Computed values

| crystal | symmetry | system | theory | remark | result | experiment |
|---|---|---|---|---|---|---|
| La1 Lu1 O3 | P2₁/m | - | DFT (PBEsol) | without LO-TO splitting | top optical phonon 548 cm⁻¹ | - |
| Pt1 W1 | P4/mmm | uniaxially strained by -1.5% along [110] | DFT (PBE) | - | lowest optical phonon at the zone centre (negative if imaginary) 98.93 cm⁻¹ | - |
| Co4 Fe7 Pt3 | P4/mmm | constrained to the Fe₇Co₄Mn₃ lattice | DFT (PBE) | - | mean distance to the nearest neighbour 2.439 Å; mean distance from the Pt site to its 14 nearest neighbours 2.721 Å | - |
| Cr1 Nb2 O9 Sr3 | P3̄m1 | - | PBE+U | - | energy of formation -3.12 eV per atom | - |
| B1 N1 | P6̄m2 | (0001) plane strained biaxially by -1% | GFN1-xTB (tight binding) | doubtful | hole mass (harmonic mean over directions) 1.813 m_e | - |
| Cr1 F12 K4 Pt1 | R3̄m | - | DFT (PBE) | - | energy of formation -2.45 eV per atom | - |
| Al1 Cu1 | Pm3̄m | - | DFT (PBE) | - | density of states within about 0.2 eV of the Fermi level 0.347 states/eV per atom; mean Fermi velocity 9.033 10⁵ m/s | - |
| O1 Zn1 | - | - | PBE0@PBE | - | computed band gap 3.38 eV | band gap 3.37 eV (wurtzite, bulk) |